LDA run on 5-layer MoSe2 in the AbA/BcB/AbA/BcB/CaC stacking order, stacking notation starts at the bottom, capitals mark anions (remark: not checked against measurements; the LDA lacks long-range dispersion) finished: interlayer E_bind (per interface) = 12.86 meV Å⁻²